Simulation summary

Q: What does r²SCAN+rVV10 give for an ultrathin sheet of β-H2CoO2 (thickness of 2 layers)?
A: The net magnetic moment is 0.60 μB/atom.